Calculated properties

With r2SCAN+SOC, we obtain for a neutral missing Sc atom (site 5 of 5) in ordered Sc₃Ga₀.₂₅Al₀.₇₅ (space group P4/mmm) (vs. pure elements, 32 atoms/cell) a defect formation enthalpy ΔH_f of 1.5 eV.